Computed values

compound & space group & method & mass density [g cm⁻³] & ΔE vs. competing phases [meV/atom] & crystal binding energy relative to isolated atoms [eV per atom] \\
\hline
B1 Be2 Li1 S4 & I$\bar{4}$ & r2SCAN meta-GGA & 2.35 & 77 & 4.39 \\